Task: estimate the r2SCAN ΔSCF on r2SCAN+rVV10 geometries result for a Cl atom (bonded to Mo, and to Si of the surface; one of 4 alike) of intact adsorbed MoCl5 on bare Si(100), with buckled dimers (p(2×2)) (coverage 0.85 per nm²) (remark: its lab check passed, but had no case like this; may be in another magnetic state; at best metastable, as a reacted form is lower; less sure, as electrons probably drifted into a level that the hole pulls down).
Answer: binding energy Eb of the chlorine 2p3/2 level with respect to the vacuum level of the surface without adsorbates (calibrated to one measured line) 205.07 eV